Simulation summary

BEEF-vdW on rescaled rev-vdW-DF2 geometries gives atomic fluorine occupying a subsurface interstice of aluminum/rhodium-terminated RhAl(110) (the most weakly bound atom of an adsorbed layer of 10.6 F atoms/nm² (8 per cell), with the others left on the surface, most stable site 2.15 to 4.3 Å deep) (remark: the same calculation in rev-vdW-DF2 missed its lab check on pure metals; the layer reconstructs the surface, and other reconstructions may be lower; metastable, as a structure with a displaced host atom lies over 1 eV lower; reference state: metastable, as a structure with another adatom moved lies lower) an E_rel with respect to F_ads of 4.01 eV.

r²SCAN+rVV10 on rescaled rev-vdW-DF2 geometries gives F at a subsurface interstitial site of Sc-terminated ScSi(010) (axes c < a < b, the most weakly bound atom of an adsorbed layer of 10.3 F atoms/nm² (6 per cell), with the others left on the surface, most stable site up to 2.15 Å deep) (remark: the same calculation in rev-vdW-DF2 missed its lab check on pure metals; metastable, as a structure with another adatom moved lies lower) an E_rel with respect to F_ads of 1.28 eV.